Calculated properties

CaZnSeTe (space group R3m); PBEsol; volumetric mass density: 4.224 g cm⁻³; average distance from each atom to its closest neighbor: 2.650 angstrom; a-axis length: 4.278 angstrom; lattice constant c: 23.22 angstrom; ⟨dNN⟩ (Ca site, 4-fold coordination): 2.907 angstrom
Zr3PdSi3 (space group C2/m); PET-OMat-S (machine-learned potential); isotropic shear modulus μ (Hill approximation): 75.01 GPa; E_VRH: 192.3 GPa; VRH Poisson's ratio: 0.282; longitudinal sound speed in the polycrystalline material: 6.249 km s⁻¹; polycrystalline transverse sound velocity: 3.444 km s⁻¹; Debye temperature from elastic constants: 440.8 K
Ge4SSeTe2 (space group R3m), R3m order with 10% unlike pairs; PET-MAD-S 1.6 (machine-learned potential); ΔHf: -0.08 eV per atom
WMo3N4 (space group C2/m), -1% uniaxial strain along [001]; SevenNet-0 (machine-learned potential); cell volume per atom: 10.2 A^3/atom
HfTa2CrC4 (space group C2/m); r2SCAN; N(E) within ~0.2 eV of EF: 0.171 states/eV per atom; spin polarization near the Fermi level: -44.96 %; maximum local spin moment: 2.405 μB
USn (space group P4/mmm); PET-OMat-S (machine-learned potential) (remark: doubtful: it relaxed to a cell whose proportions differ from the given one's by over 8%); frequency of the lowest Γ-point optical mode (negative values denote imaginary frequencies): 88.70 cm^-1
NaBaAgTiS4 (space group I-4); SCAN+rVV10; directional harmonic mean hole mass ⟨1/mh*⟩⁻¹: 0.744 m_e
Au4CuGa (space group Cmmm); r2SCAN+rVV10; N(E) within ~0.2 eV of EF: 0.302 states/eV per atom